Computed values

| compound | symmetry | case | method | result |
|---|---|---|---|---|
| MoReSe4 | Cm | sheet, 1 layer | PBE+D3(BJ) | mean nearest-neighbour distance 2.518 Å; z$_{max}$ − z$_{min}$ of the atomic positions 3.621 Å; lattice constant a 3.204 Å; unit cell dimension b 5.714 Å |
| NiAs-type AuSn (10$\bar{1}$0) surface | - | 11.3 Å thick layer | GGA-PBEsol | mean nearest-neighbour distance 2.786 Å; slab thickness between the outermost nuclei 9.588 Å; smallest interatomic separation 2.753 Å |